At the r²SCAN+rVV10 level, polar orthorhombic HfO2 with Sn substituting for 6.25% of the cations ((111) film, in-plane biaxial strain -2%, a single quasi-random Hf30Sn2O64 configuration) shows an average Bader charge of Sn of 2.62 e, an average Bader charge of Hf of 2.73 e and an average Bader charge of O of -1.36 e.

At the rev-vdW-DF2 level, CoH* + H* → Co* + H2* on an Si-terminated CoSi2(111) slab (remark: this method puts whole depositions too far uphill) shows a reaction energy with each species adsorbed separately of 0.52 eV.

According to CCSD(T)//ωB97X-D3(BJ), the reaction MoOClBr(g) → MoOCl(g) + Br(g) (remark: not checked against measurements; some of this molecule's thresholds have a large triples correction) has a bond dissociation energy at 0 K of 3.74 eV.

At the PBEsol on HSE06 geometries level, Y on Si's site in β-Si3N4 (P63/m) (charge +1, spin 1, about Cs symmetry, nucleus: N with 2 Si at 1.68 Å and 1 Y at 2.20 Å, 3.0 Å from the atom with the most spin) shows an a_iso(¹⁴N) of 4.22 MHz, a ¹⁴N anisotropic hyperfine constant b (A∥ = a + 2b) of 1.18 MHz, a ¹⁴N quadrupole coupling constant e²qQ/h of 1.44 MHz and a local spin population from Voronoi analysis of 0.046 electrons.

At the r²SCAN+rVV10 level, a vacuum-separated ZrO2 (001) slab containing 3 cation planes and constructed from the tetragonal structure (space group P42/nmc) (indexing cell: 3.6 × 3.6 × 5.2 Å, adsorbates: none) (remark: not checked against measurements) shows an interlayer spacing between cation layers 1 and 2 (numbered from the surface, averaged over both faces) of 2.657 Å.

According to B3LYP-D4/C-PCM with no outer waters, [TaOF3(OH)2]²⁻ in aqueous solution (oct., spin mult. 1) has a maximum harmonic vibrational wavenumber of 3812 cm⁻¹.

At the r²SCAN+rVV10 level, a gain peak (mostly the umbrella of CH3 bonded to Si) in the infrared difference spectrum (after less before, reacting groups only, field normal to the surface, 20 cm-1 line width) of the step O-H* + SiMe3(NMe2) → O-SiMe3* + HNMe2 on (2×1)-reconstructed Ge(100) surface with each dimer capped by one OH and one H and all OH on the same side of the row (lateral cell size 1.3 nm²) (remark: the product may have lower forms) shows a harmonic vibrational wavenumber ν̃ of 1265 cm⁻¹.

At the r2SCAN level, an O atom (bonded to 2 Ga and 1 Zn; 3.86 Å from the defect) at interstitial H (charge +1; as a hydroxyl; nearest metals Ga at 2.4 Å, Ga at 2.6 Å, Ga at 2.6 Å, Ga at 2.8 Å and Ga at 3.4 Å) in amorphous Ga-Zn oxide (Ga:Zn = 5:1) (remark: such values missed their lab check; a learned potential made the glass; includes a lasting rearrangement of the glass) shows a ¹⁷O QCC (C_Q) of 3.58 MHz and an EFG asymmetry parameter η of 0.65.

According to r²SCAN+rVV10, a shorted capacitor of tetragonal (P4mm) PbTiO3 (001) between RuO2-ended SrRuO3(001) electrodes (17 cation planes thick, ending in PbO, at -1% biaxial strain, cubic perovskite SrRuO3 strained to fit the film, abrupt single-domain model) (remark: not checked against measurements; sensitive to spin; carriers spilled into the film in r2SCAN+rVV10, so barriers and fields reflect a pinned band edge, not the interface) has an electric displacement field (D) at the film midplane of 77.6 μC/cm2.

According to rev-vdW-DF2, an isolated W adatom on clean β-Mo2N(001) has an adatom–N bond length (shortest) at the lowest-barrier diffusion transition state of 2.27 Å, a transition-state height above the clean surface's topmost atom, for the lowest-barrier hop of 1.40 Å, a net Bader charge at the saddle point of the lowest-energy hopping path of 0.13 e and an abs(μ_spin) on the adatom (Hirshfeld, easiest-hop saddle) of 0.00 Bohr magnetons.

At the r²SCAN + a Boltzmann size-effect model level, Heusler AlHfNi2 (single-crystalline, (001) top surface, in-plane current with I ⟂ [110], specularity parameter p = 0 at all surfaces) (remark: not checked against measurements; its bulk resistivity comes from a calculation that missed its lab check) shows a 295 K resistivity of a square nanowire, 5 nm × 5 nm cross-section of 59.2 uOhm cm, a 295 K resistivity of a square nanowire, 10 nm × 10 nm cross-section of 48.2 uOhm cm and a 295 K resistivity of a square nanowire, 20 nm × 20 nm cross-section of 43.1 uOhm cm.

According to ωB97X-D3(BJ), gaseous ScHCl2 (name: dichlorohydridoscandium) has a Sc Hirshfeld charge of 0.71 e, a H Hirshfeld charge of -0.21 e and a Hirshfeld charge q(Cl) per atom of -0.25 e.

At the PBEsol level, interstitial nitrogen (N_i) in MgO (net charge -1 e) shows a distance between N and its nearest O neighbour of 1.45 Å, a d_N–Mg (2 nearest Mg) of 1.91 Å, a d(N–Mg) for the 3rd nearest Mg atom of 2.03 Å and a 4th shortest N–Mg interatomic distance of 2.14 Å.

At the rev-vdW-DF2 level, AlCl4(ads) → AlCl3(ads) + Cl(ads) on Al-terminated RuAl(100) (remark: this method puts whole depositions too far uphill) shows a reaction energy with each species adsorbed separately of 0.04 eV.

According to HSE06, WC-type NTa (cell and coordinates from the r²SCAN meta-GGA) (remark: its Fermi surface is small, so slight doping could change this greatly) has an average carrier speed at the Fermi level of 5.10 ×10⁵ m/s.

According to r²SCAN+rVV10, monoclinic (P21/c) HfO2 with Gd on 6.25% of the cation sites and compensating vacancies on 1.56% of the O sites (clamped to the polar phase's (111) plane at 0% biaxial strain, in its own lowest orientation, one quasi-random Hf30Gd2O63 cell) (remark: the monoclinic phase is strongly distorted) has a mean Born dynamical charge of Gd of 3.97 e, a mean Born dynamical charge of Hf of 5.16 e and a mean Born dynamical charge of O of -2.58 e.

At the LC-ωPBE-D3(BJ)/SMD//B3LYP-D4 level, Y–O bond cleavage in Y(OH)2(H2O)-OY(OH)2(H2O) (a cluster model of Y2O3) by H3PO4 in aqueous solution (plus 3 explicit H2O, etchant conc. 1 M, route beginning with attachment of the incoming group to the metal) (remark: this method missed its lab check; no saddle was found, so a constrained structure stands in for it; in ωB97M-V/SMD it lies below a neighboring minimum, so is no barrier from that side; includes the metal's uptake of water; the metal may hold too few waters; forms with a further bridge, which can be much lower, were left out) shows a ΔG‡(TS1) vs. separated reactants (Y–O formation, 25 °C) of -120.5 kJ mol⁻¹.

At the PBEsol level, antipolar orthorhombic (Pbca) Hf0.5Zr0.5O2 with Ge on 6.25% of the cation sites (clamped to the polar phase's (111) plane at +3% biaxial strain, in its own lowest orientation, one quasi-random Hf15Zr15Ge2O64 cell) (remark: not checked against measurements) shows an energy difference ΔE w.r.t. the monoclinic (m) film of 77.7 meV per formula unit.

According to PBEsol, interstitial N at the Σ5 (210)[001] symmetric tilt grain boundary in L12 Al3Sc (one solute atom per 1.12 nm²) (remark: not checked against measurements) has a change in Griffith work of interfacial separation per solute atom (Rice-Wang, negative if embrittling), solute kept at the site where cleavage finds it of -0.07 eV.

According to transition-state theory on PBE0-D3(BJ), the gas-phase reaction ZrCl3(NiPr2) → ZrCl3(NHiPr) + propene (remark: not checked against measurements) has a base-10 logarithm of the high-pressure limiting rate constant (in s⁻¹) at 200 °C of -15.6, a base-10 logarithm of the high-pressure limiting rate constant (in s⁻¹) at 300 °C of -10.4 and a base-10 logarithm of the high-pressure limiting rate constant (in s⁻¹) at 400 °C of -6.7.

According to r2SCAN, an O atom (bonded to 1 In, 1 Ga and 2 Zn; 2.57 Å from the defect) at interstitial H (charge -1; as H on metal; nearest metals Ga at 1.5 Å, Zn at 2.7 Å, Ga at 2.8 Å, Ga at 3.0 Å and In at 3.0 Å) in amorphous InGaZnO4 of low density (5.24 g/cm³) (remark: such values missed their lab check; a learned potential made the glass; usually not the lowest form at this charge) has a ¹⁷O QCC (C_Q) of -3.89 MHz and an EFG asymmetry parameter η of 0.48.

According to RPBE//rev-vdW-DF2, cubic NNi4 (remark: not checked against measurements) has a formation free energy at 200 °C including harmonic vibrational contributions, with solid Ni and N2 gas at 1 bar as reference states of 0.210 eV/atom, a formation free energy at 300 °C including harmonic vibrational contributions, with solid Ni and N2 gas at 1 bar as reference states of 0.220 eV/atom and a formation free energy at 400 °C including harmonic vibrational contributions, with solid Ni and N2 gas at 1 bar as reference states of 0.229 eV/atom.

At the r2SCAN level, cleavage along the (111) plane of cubic Al2Pt (Fm-3m, #225) (fluorite lattice, both fracture surfaces ending in Al layers, originally 1.70 Å apart) shows a rigid decohesion energy at an opening of 0.15 Å of 0.095 J/m2, a rigid decohesion energy at an opening of 0.3 Å of 0.311 J/m2, a rigid decohesion energy at an opening of 0.45 Å of 0.577 J/m2, a rigid decohesion energy at an opening of 0.51 Å of 0.688 J/m2, a rigid decohesion energy at an opening of 0.6 Å of 0.854 J/m2 and a rigid decohesion energy at an opening of 0.8 Å of 1.207 J/m2.

According to optB88-vdW//rev-vdW-DF2, an adlayer of CH3O on Si-terminated tetragonal MoSi2(112) (1.24 nm² cell) (remark: not checked against measurements) has an adsorbate formation energy, averaged over all adsorbates at 0.8/nm², with respect to CH4(g), H2O(g) and H2(g) of -0.44 eV, an adsorbate formation energy, averaged over all adsorbates at 2.4/nm², with respect to CH4(g), H2O(g) and H2(g) of -0.41 eV and an adsorbate formation energy, averaged over all adsorbates at 4.8/nm², with respect to CH4(g), H2O(g) and H2(g) of -0.39 eV.